Computed values

film of Bi (0001) on La2O3 (0001) (A-type sesquioxide structure) by r2SCAN+rVV10 => interfacial separation 3.11 Å
film of Co (0001) on In2O3 (01−12) (corundum structure) by r2SCAN+rVV10 => interfacial separation 1.43 Å
film of Ir (001) on SiO2 (100) (rutile structure) by r2SCAN+rVV10 => interfacial separation 3.05 Å
film of Pd (111) on GeO2 (0001) (quartz structure) by r2SCAN+rVV10 => interfacial separation 2.73 Å